First-principles data

orthorhombic SnGe₂O₆ (space group C222, orthorhombic) (at 8 gigapascals) was studied in DFT-r2SCAN, where its density equals 5.395 g/cm³, its mean distance to the nearest neighbour equals 1.756 Å, its shortest distance from Sn to its first shell of neighbours equals 1.963 Å, its longest distance from Sn to its first shell of neighbours equals 1.963 Å and its change in volume equals -32.92 %.